First-principles data

* Hg2Br3I (space group Cm): LDA (remark: without LO-TO splitting) ω_max(Γ) 206 1/cm
* Zn3Hg3Cd2S8 (space group P3m1): Stillinger-Weber (force field) (remark: without LO-TO splitting) ω_max(Γ) 447 1/cm
* Ga2Ti6O (space group Fm-3m): PBEsol (remark: without LO-TO splitting) ω_max(Γ) 517 1/cm
* Co2PdPt5 (space group I4/mmm), +2.4% uniaxial strain along [001], other dimensions held: r2SCAN (remark: without LO-TO splitting) ω_max(Γ) 222 1/cm
* SbGa2NAs2 (space group Imm2): PET-MAD-S 1.6 (machine-learned potential) (remark: doubtful: it relaxed to a cell whose proportions differ from the given one's by over 8%; without LO-TO splitting) ω_max(Γ) 381 1/cm
* YLiS2 (space group I41/amd): WC (remark: without LO-TO splitting) ω_max(Γ) 296 1/cm
* TaLaCa2O6 (space group C2/m), +2.25% shear strain between [100] and [010]: r2SCAN (remark: without LO-TO splitting) ω_max(Γ) 775 1/cm
* MgNaAsO4 (space group I-4), at 5 GPa: r2SCAN (remark: without LO-TO splitting) ω_max(Γ) 868 1/cm
* TiIn2F6 (space group C2/m): r2SCAN+rVV10 (remark: without LO-TO splitting) ω_max(Γ) 595 1/cm
* L12 TiPt3 (space group Pm-3m), at 8 GPa: MEAM (force field) (remark: without LO-TO splitting) ω_max(Γ) 321 1/cm
* Ni2La2GeSi (space group P-6m2): r2SCAN (remark: without LO-TO splitting) ω_max(Γ) 300 1/cm
* SnGe2 (space group I41/amd): r2SCAN (remark: without LO-TO splitting) ω_max(Γ) 249 1/cm
* CuY2La (space group P4mm): LDA (remark: without LO-TO splitting) ω_max(Γ) 137 1/cm
* Zr3SSe5 (space group P3m1), +2% biaxial strain in the (0001) plane: rVV10 (remark: without LO-TO splitting) ω_max(Γ) 282 1/cm
* Ga2ZnMgSr (space group I-4m2), at 4 GPa: r2SCAN (remark: without LO-TO splitting) ω_max(Γ) 270 1/cm
* ScYGe2 (space group Amm2): PBEsol (remark: without LO-TO splitting) ω_max(Γ) 235 1/cm